formula & space group & case & method & remark & ΔΦ relative to the clean surface [eV] \\
\hline
Ru & P63/mmc & solute W on the (0001) surface, unreconstructed, with the B step (close-packed, with a triangular microfacet), on the vicinal (01-19) surface with terraces 10.5 Å wide on average, between A and B steps in turn, one W per 8.1 Å of step, with W in place of a step-edge Ru atom & DFT-PBEsol & converged only to about 0.04 eV & -0.02 \\